Computed values

formula & symmetry & functional & r2SCAN resistivity of a square wire of width 8 nm at room temperature [μΩ-cm] \\
\hline
LiMgHg$_{2}$ & #123 & DFT (r2SCAN) & 15.2 \\